We ran r2SCAN on an In atom (bonded to 5 O; to 6 O without the defect; 3.11 Å from the defect) at interstitial H (charge +1; as a hydroxyl; nearest metals In at 2.6 Å, In at 2.7 Å, Zn at 2.8 Å, Zn at 3.0 Å and In at 3.1 Å) in a-InGaZnO$_4$ at a low density of 5.53 g/cm³ (remark: not checked against measurements; a learned potential made the glass; without the cell's charged background, about 0.2 eV higher per unit of positive charge; with the core hole its sign may differ) and found that its initial-state chemical shift of the In 1s binding energy from its mean in the defect-free film is 0.16 eV and its initial-state In 1s core-level binding energy shift relative to the same atom in the defect-free structure is 0.25 eV.